1. Cr₅Mn₆Al (Cmmm, no. 65): DFT-r2SCAN volume 14.2 Å3/atom
2. Li₂MgIn (Fm-3m, no. 225): DFT-r2SCAN PDOS(EF) of indium 5s orbitals per eV per atom of In 0.045, PDOS(EF) of indium 5p orbitals per eV per atom of In 0.80
3. Hf₃Ag₂In₂ (C2/m, no. 12): DFT-r2SCAN free-carrier plasma frequency 2.92 eV, r.m.s. Fermi speed 3.72 ×10⁵ m/s, electrical resistivity times electron MFP 22.9 ×10⁻¹⁶ Ω m², plasma frequency along the direction where it is lowest 2.54 eV, Drude plasma energy (maximum over directions) 3.14 eV, ρλ along the most favorable axis 20.1 ×10⁻¹⁶ Ω m²
4. La(OH)Se (P2₁/m, no. 11): DFT-r2SCAN electric field gradient Vzz at Se 1.37 ×10²¹ V/m², (Vxx − Vyy)/Vzz at the Se site 0.81